r2SCAN and HSE06 gives tetragonal EuCuSF (space group P4/nmm) an electronic permittivity of 5.21, an ionic permittivity of 7.99, a refractive index of 2.28, a birefringence of 0.278, a reflectance below the gap of 0.153 and an electronic polarisability of 9.11 Å³ per formula unit. HSE06 hybrid DFT gives Mg2ZrO4 (space group C2/m) an electronic permittivity of 3.14, a refractive index of 1.77, a birefringence of 0.181, a reflectance below the gap of 0.078 and an electronic polarisability of 8.98 Å³ per formula unit.